First-principles data

With RPBE on r2SCAN+rVV10 geometries, we obtain for a zero-bias (short-circuit) capacitor with Mo(110) contacts on both faces of a P42/nmc Hf0.5Zr0.5O2(100) layer (8 cation planes thick, ordered alloy, clamped to the polar phase's lattice, pseudocubic indices, fourfold axis in the plane along the polar phase's long axis, bcc Mo strained to fit the film, abrupt single-domain model) (remark: not checked against measurements) a total energy referenced to the corresponding polar-phase capacitor of 61 meV per formula unit and a part of the energy relative to the polar capacitor that comes from the two interfaces and the field of -0.03 J/m².
Calculations on a (001) slab of ZrO2 in the monoclinic P21/c phase between shorted Mo(110) capacitor plates (8 cation planes thick, clamped to the polar phase's lattice, twofold axis a along the polar phase's long axis, bcc Mo strained to fit the film, abrupt single-domain model) with RPBE on r2SCAN+rVV10 geometries (remark: not checked against measurements) yield a total energy referenced to the corresponding polar-phase capacitor of -67 meV per formula unit and a part of the energy relative to the polar capacitor that comes from the two interfaces and the field of 0.03 J/m².
With PBEsol on r2SCAN+rVV10 geometries, we obtain for a shorted capacitor with tetragonal (P42/nmc) HfO2(100) meeting the terminal Ti plane of TiN(111) at both interfaces (8 cation planes thick, clamped to the polar phase's lattice, pseudocubic indices, fourfold axis in the plane along the polar phase's long axis, rock-salt TiN strained to fit the film, abrupt single-domain model) (remark: not checked against measurements) a total energy referenced to the corresponding polar-phase capacitor of 40 meV per formula unit and a part of the energy relative to the polar capacitor that comes from the two interfaces and the field of -0.42 J/m².
Calculations on a shorted capacitor with tetragonal (P42/nmc) HfO2(100) meeting the terminal Si plane of CoSi2(001) at both interfaces (8 cation planes thick, clamped to the polar phase's lattice, pseudocubic indices, fourfold axis in the plane along the polar phase's long axis, fluorite-type CoSi2 strained to fit the film, abrupt single-domain model) with RPBE on r2SCAN+rVV10 geometries (remark: not checked against measurements; the electrode is strained by up to 5.6%; the film's middle turned polar) yield a total energy referenced to the corresponding polar-phase capacitor of 0 meV per formula unit.
With r2SCAN+rVV10, we obtain for a zero-bias (short-circuit) capacitor with W(110) contacts on both faces of a P42/nmc Hf0.5Zr0.5O2(100) layer (8 cation planes thick, ordered alloy, clamped to the polar phase's lattice, pseudocubic indices, fourfold axis in the plane along the polar phase's long axis, bcc W strained to fit the film, abrupt single-domain model) (remark: not checked against measurements) a total energy referenced to the corresponding polar-phase capacitor of 66 meV per formula unit and a part of the energy relative to the polar capacitor that comes from the two interfaces and the field of 0.03 J/m².